Calculated properties

compound; functional; remark; result
elementary step Cu(C2H4)* + * → Cu* + C2H4* on Cu(111); rev-vdW-DF2; -; "d_TS(Cu-C), breaking bond 3.11 Å; ν‡ (magnitude of the imaginary frequency, fixed slab) 50 cm⁻¹; net atomic Bader charges summed over the adsorbate in the transition state 0.03 e; ZPE correction to the forward barrier -0.04 eV"
the reaction Cu(CH3C(CH2)CH3)* → Cu* + CH3C(CH2)CH3* on Al-terminated θ-CuAl2(001); rev-vdW-DF2; "the saddle has no imaginary mode on a rigid slab; the saddle is mainly another motion than the bond's breaking"; "d_TS(Cu-C), breaking bond 2.16 Å; net atomic Bader charges summed over the adsorbate in the transition state -1.66 e; ZPE correction to the forward barrier -0.06 eV"